{"formula": "Sc3ZrPd12", "sg": "P4/mmm", "case": "Ta substituting for Sc (site 2 of 2), 1 in 6", "xc": "r2SCAN+rVV10", "substitution energy E_sub [eV]": 1.07}
{"formula": "AlCdAsSe", "sg": "R3m, rhombohedral", "case": "Sn_Al, 1 of 7 replaced", "xc": "GGA-PBEsol", "substitution energy E_sub [eV]": 1.55}
{"formula": "cubic Laves phase Ni2Sc", "case": "Hf_Sc, 1 of 8 replaced", "xc": "vdW-DF2", "remark": "doubtful: it includes the strain energy of another functional's geometry", "substitution energy E_sub [eV]": 0.26}
{"formula": "Cd5ZnSe3Te3", "sg": "P3m1", "case": "Sb substituting for Te (site 2 of 3), 1 in 9", "xc": "GGA-PBEsol", "substitution energy E_sub [eV]": 1.55}
{"formula": "InAlP2", "sg": "I-42d", "case": "Ge substituting for In, 1 in 8", "xc": "LDA", "remark": "doubtful: it includes the strain energy of another functional's geometry", "substitution energy E_sub [eV]": 1.11}
{"formula": "HfTi3Nb2N6 (hafnium titanium niobium nitride)", "sg": "P4/mmm, tetragonal", "case": "Zr_Hf, 1 of 4 replaced", "xc": "GGA-PBEsol", "substitution energy E_sub [eV]": -0.01}
{"formula": "AlYCO", "sg": "R-3m, rhombohedral", "case": "As_C, 1 of 8 replaced", "xc": "GGA-PBEsol", "remark": "doubtful", "substitution energy E_sub [eV]": -0.69}
{"formula": "D022 NbAl3", "sg": "I4/mmm", "case": "Hg substituting for Al (site 2 of 2), 1 in 27", "xc": "GGA-PBEsol", "substitution energy E_sub [eV]": 0.97}